HSE06 hybrid DFT predicts that a (010) slab of LaZn$_2$GaGe (Imm2, #44) (8.6 Å slab) (remark: doubtful) has a density of states within about 0.2 eV of the Fermi level of 0.396 states/eV per atom.